Cr2Ni3Rh3 intermetallic (space group Pmmm); r²SCAN; absorption cross section per particle volume (C_abs/V) for a small sphere immersed in water, 400 to 700 nm 8.0 μm²/μm³; absorption cross section per particle volume (C_abs/V) for a small sphere immersed in water, 700 to 1350 nm 3.5 μm²/μm³
Na2BeSiO4 (space group P2_1/c); r²SCAN; principal EFG component Vzz at the Be site 0.27 ×10²¹ V/m²; Be-site field-gradient asymmetry parameter 0.86; Be quadrupolar coupling constant CQ (absolute value) 0.349 MHz; highest pure quadrupole resonance frequency of beryllium 0.195 MHz; principal EFG component Vzz at the Si site -1.93 ×10²¹ V/m²; Si-site field-gradient asymmetry parameter 0.44
Cs3HI2 (space group P-3m1); r2SCAN+rVV10; Cs 5p PDOS per atom integrated over occupied states 6.0; occupied Cs 5p band centre relative to the VBM -8.07 eV; H 1s PDOS per atom integrated over occupied states 1.6; occupied H 1s band centre relative to the VBM -0.05 eV; I 5p PDOS per atom integrated over occupied states 5.7; occupied I 5p band centre relative to the VBM -1.55 eV
Mn4Fe3Ga2 intermetallic (space group P-1); r²SCAN; enthalpy of formation -0.06 eV atom⁻¹